{"compound": "(101)-oriented alpha-cristobalite SiO2 with a silanol number of 4.9 OH/nm2 (all single silanols)", "system": "reaction O-In(acac)2* + H2O → O-In(OH)(acac)* + Hacac (co-reactant's ligand exchange; following O-H* + In(acac)3 → O-In(acac)2* + Hacac; the grafted In is bonded to one O and one OH of the surface), cell area 1.63 nm²", "method": "transition-state theory on HSE06-D3(BJ)//r²SCAN+rVV10", "remark": "r2SCAN+rVV10 missed its lab check on barriers; a higher saddle may lie on the way; a lower path may exist; the products lie above the transition state", "log10 reaction rate (s⁻¹ per free site, from the gas, 1 Torr, 100 °C)": -0.2, "log10 reaction rate (s⁻¹ per free site, from the gas, 1 Torr, 200 °C)": 0.1, "log10 reaction rate (s⁻¹ per free site, from the gas, 1 Torr, 300 °C)": 0.3, "log10 reaction rate (s⁻¹ per free site, from the gas, 1 Torr, 400 °C)": 0.5, "log_10 k(100 °C) for barrier crossing by the adsorbed reactant (k in s⁻¹)": 0.5, "log_10 k(200 °C) for barrier crossing by the adsorbed reactant (k in s⁻¹)": 3.1}
{"compound": "Ge(111), with one H on each top Ge atom", "system": "etch step (*Ge)GeH2Cl + H2O(g) → *GeH + GeH2Cl(OH)(g) (H2O breaking the last Ge-Ge back bond), 1.25 nm² cell", "method": "transition-state theory on RPBE//r²SCAN+rVV10", "remark": "r2SCAN+rVV10 missed its lab check on barriers", "log10 reaction rate (s⁻¹ per free site, from gas, 1 Torr, 25 °C)": -24.8, "log10 reaction rate (s⁻¹ per free site, from gas, 1 Torr, 250 °C)": -13.3, "log10 reaction rate (s⁻¹ per free site, from gas, 1 Torr, 600 °C)": -7.2}
{"compound": "Si(100)-(2×1), with one Br on each dimer atom", "system": "etch step (*Si)2SiBr2 + HF(g) → (*Si)SiBr2F + *SiH (HF breaking the Si-Si back bond; once the site has reacted with 1 Br2), 1.18 nm² cell", "method": "transition-state theory on HSE06-D3(BJ)//r²SCAN+rVV10", "remark": "r2SCAN+rVV10 missed its lab check on barriers; includes the strain of a crowded layer; one ligand starts as a bridge to another atom", "log10 reaction rate (s⁻¹ per free site, from gas, 1 Torr, 25 °C)": -25.5, "log10 reaction rate (s⁻¹ per free site, from gas, 1 Torr, 250 °C)": -13.5, "log10 reaction rate (s⁻¹ per free site, from gas, 1 Torr, 600 °C)": -7.1, "log10 of the forward rate constant (s⁻¹) at 25 °C, starting from the adsorbed reactant": -19.2, "log10 of the forward rate constant (s⁻¹) at 250 °C, starting from the adsorbed reactant": -6.3}